{"formula": "Cs1 Rb1 Se1", "sg": "P4_2/mmc", "xc": "PBEsol", "formation energy per atom [eV/atom]": -1.1}
{"formula": "Ca4GaP", "sg": "P4/mmm", "xc": "r2SCAN", "formation energy per atom [eV/atom]": -0.7}
{"formula": "PbSTe", "sg": "P63mc", "xc": "SCAN+rVV10", "formation energy per atom [eV/atom]": 0.0}
{"formula": "Ge7Si", "sg": "Cm", "xc": "LDA", "formation energy per atom [eV/atom]": 0.0}